Calculated properties

[r2SCAN+rVV10//rev-vdW-DF2] (CH3)3CNH(ads) on Mo(321) (remark: the same calculation in rev-vdW-DF2 missed its lab check): formation energy (against CH4(g), NH3(g) and H2(g)) = 0.75 eV
[transition-state theory on optB88-vdW//r2SCAN+rVV10] bare Ru(0001) slab, (cyclopentadienyl)tris(dimethylamido)hafnium adsorbed on a full inhibitor layer of N,N-dimethylaniline (bound by PhNMe2 → C8H10N* + ½ H2; 1.9 per nm²), less one molecule per cell,, cell footprint 1.57 nm² (remark: not checked against measurements; with estimated vibrations): Arrhenius activation energy of molecular desorption (250 °C) = 1.31 eV, log10 of the rate constant of molecular desorption in s⁻¹ (150 °C) = 3.4, log10 of the rate constant of molecular desorption in s⁻¹ (250 °C) = 6.4, log10 of the rate constant of molecular desorption in s⁻¹ (350 °C) = 8.5
[transition-state theory on ωB97M-V//r2SCAN+rVV10] amorphous Si3N4 with 4.3 NH2 and 4.3 NH per nm², trimethoxy(phenyl)silane adsorbed, 1.16 nm² cell (remark: not checked against measurements; one patch of a glass that a learned potential made; the reference surface relaxed to a lower form; the slab has a lower form): Arrhenius activation energy of molecular desorption (250 °C) = 0.98 eV, log10 of the rate constant of molecular desorption in s⁻¹ (150 °C) = 6.8, log10 of the rate constant of molecular desorption in s⁻¹ (250 °C) = 9.1, log10 of the rate constant of molecular desorption in s⁻¹ (350 °C) = 10.6, log10 of the rate constant of molecular desorption in s⁻¹ (450 °C) = 11.6
[r2SCAN+rVV10] clean RuAl(110) surface, surface Al atom (bonded to 6 Ru and 3 Al, and to N of the adsorbate; 0.2 Å above the adsorbate-free surface's top heavy atom) beside intact adsorbed ZrCp(NMe2)3, 1.00 nm⁻² coverage: shortest bond length Al-Ru = 2.61 Å, longest bond length Al-Ru = 2.67 Å, shortest bond length Al-Al = 2.97 Å, longest bond length Al-Al = 2.99 Å, bond length Al-N (to the adsorbate) = 2.25 Å
[ωB97M-V//ωB97X-D3(BJ)] the gas-phase ion-pair formation e⁻ + GeCp(OH) → GeCp⁺ + OH⁻ + e⁻ (remark: not checked against measurements): thermochemical threshold energy at 0 K = 7.59 eV
[r²SCAN] diamond cubic Si in Fd-3m, interstitial Re, net spin 1 μB at charge 0 and 2 μB at charge -1 (remark: the spin is unsure; such values missed their lab check): relaxation energy (charge 0, from the geometry of charge -1) = 0.02 eV, Huang Rhys factor (charge 0, from the geometry of charge -1) = 0.68, effective phonon energy (charge 0, along the 0/-1 configuration coordinate) = 29 meV, relaxation energy (charge -1, from the geometry of charge 0) = 0.02 eV, Huang Rhys factor (charge -1, from the geometry of charge 0) = 0.66, effective phonon energy (charge -1, along the 0/-1 configuration coordinate) = 29 meV
[LDA on r2SCAN+rVV10 geometries] unsupported (112) nanosheet comprising 8 cationic layers of t-HfO2 (P42/nmc), Miller indices referred to a 3.6 × 3.6 × 5.2 Å cell, NH substituted for O, 3 per 36 Å² surface cell on each side (remark: not checked against measurements): surface energy (mean of both faces, relative to the crystal and free NH3 and H2O at 0 K) = 2.91 J/m2, energy relative to the bulk monoclinic (P21/c) phase and free NH3 and H2O at 0 K = 940.1 meV per cation, energy of the crystal that it was cut from relative to the bulk monoclinic (P21/c) phase = 114.6 meV per cation, energy change from the bare film (per O replaced by NH, taking up NH3 and giving off H2O, negative if favorable) = 0.754 eV
[r2SCAN ΔSCF on r2SCAN+rVV10 geometries] bare CoSi2(111), ending in a Si-Co-Si trilayer, O atom (in C5MoO5; bonded to C; one of 5 alike) of reacted Mo(CO)6 (split into C5MoO5 (on Co and Si) and CO (on Co)), coverage 0.91 per nm² (remark: not checked against measurements; other products may be lower): initial-state part of the O 1s shift (relative to O bonded to C in gaseous hexacarbonylmolybdenum, after adding the adsorbate-free surface's work function) = 0.12 eV